Simulation summary

Task: estimate the ωB97M-V//ωB97X-D3(BJ) result for gaseous SnMe3(SMe) (name: (methanethiolato)trimethyltin).
Answer: S(3p) character of the hole left by vertical ionisation 85 %, C(2p) character of the hole left by vertical ionisation 8 %, H(1s) character of the hole left by vertical ionisation 5 % and root-mean-square (RMS) radius of the orbital from which the electron is removed in vertical ionization 1.7 Å

Q: What does ωB97M-V//ωB97X-D3(BJ) give for gaseous ReS2 (name: rhenium disulfide)?
A: The S(3p) character of the hole left by vertical ionisation is 48 %, the Re(5d) character of the hole left by vertical ionisation is 31 %, the Re(6s) character of the hole left by vertical ionisation is 16 %, the fraction of the orbital vacated by vertical ionization not spanned by the occupied free-atom shells is 5 % and the root-mean-square (RMS) radius of the orbital from which the electron is removed in vertical ionization is 1.9 Å.

Q: What does ωB97M-V//ωB97X-D3(BJ) give for gaseous Zr(SH)4 (name: tetrakis(sulfanyl)zirconium)?
A: The S(3p) character of the hole left by vertical ionisation is 95 % and the root-mean-square (RMS) radius of the orbital from which the electron is removed in vertical ionization is 2.3 Å.

Task: estimate the ωB97M-V//ωB97X-D3(BJ) result for gaseous SBr (name: sulfur monobromide).
Answer: S(3p) character of the hole left by vertical ionisation 75 %, Br(4p) character of the hole left by vertical ionisation 25 % and root-mean-square (RMS) radius of the orbital from which the electron is removed in vertical ionization 1.6 Å

Q: What does ωB97M-V//ωB97X-D3(BJ) give for gaseous Sn(SH)2 (name: bis(sulfanyl)tin)?
A: The S(3p) character of the hole left by vertical ionisation is 44 %, the Sn(5p) character of the hole left by vertical ionisation is 27 %, the Sn(5s) character of the hole left by vertical ionisation is 24 % and the root-mean-square (RMS) radius of the orbital from which the electron is removed in vertical ionization is 2.2 Å.

Task: estimate the ωB97M-V//ωB97X-D3(BJ) result for gaseous Al(SH)3 (name: tris(sulfanyl)aluminium).
Answer: S(3p) character of the hole left by vertical ionisation 99 % and root-mean-square (RMS) radius of the orbital from which the electron is removed in vertical ionization 2.2 Å

Q: What does ωB97M-V//ωB97X-D3(BJ) give for gaseous ZnEt(SMe) (name: ethyl(methanethiolato)zinc)?
A: The S(3p) character of the hole left by vertical ionisation is 91 %, the H(1s) character of the hole left by vertical ionisation is 5 % and the root-mean-square (RMS) radius of the orbital from which the electron is removed in vertical ionization is 1.5 Å.

Q: What does ωB97M-V//ωB97X-D3(BJ) give for gaseous Me2S2 (name: dimethyl disulfide)?
A: The S(3p) character of the hole left by vertical ionisation is 86 %, the H(1s) character of the hole left by vertical ionisation is 5 %, the C(2p) character of the hole left by vertical ionisation is 4 % and the root-mean-square (RMS) radius of the orbital from which the electron is removed in vertical ionization is 1.8 Å.

Q: What does ωB97M-V//ωB97X-D3(BJ) give for gaseous La(SMe)3 (name: tris(methanethiolato)lanthanum)?
A: The S(3p) character of the hole left by vertical ionisation is 87 %, the H(1s) character of the hole left by vertical ionisation is 6 %, the La(5d) character of the hole left by vertical ionisation is 4 % and the root-mean-square (RMS) radius of the orbital from which the electron is removed in vertical ionization is 2.1 Å.

Q: What does ωB97M-V//ωB97X-D3(BJ) give for gaseous MgCl(SMe) (name: chloro(methanethiolato)magnesium)?
A: The S(3p) character of the hole left by vertical ionisation is 92 %, the H(1s) character of the hole left by vertical ionisation is 5 % and the root-mean-square (RMS) radius of the orbital from which the electron is removed in vertical ionization is 1.4 Å.

Q: What does ωB97M-V//ωB97X-D3(BJ) give for gaseous AsCl2(SMe) (name: dichloro(methanethiolato)arsine)?
A: The S(3p) character of the hole left by vertical ionisation is 84 %, the Cl(3p) character of the hole left by vertical ionisation is 7 %, the H(1s) character of the hole left by vertical ionisation is 5 % and the root-mean-square (RMS) radius of the orbital from which the electron is removed in vertical ionization is 1.6 Å.

Q: What does ωB97M-V//ωB97X-D3(BJ) give for gaseous AlMe2(SH) (name: dimethyl(sulfanyl)aluminium)?
A: The S(3p) character of the hole left by vertical ionisation is 92 %, the Al(3p) character of the hole left by vertical ionisation is 6 % and the root-mean-square (RMS) radius of the orbital from which the electron is removed in vertical ionization is 1.4 Å.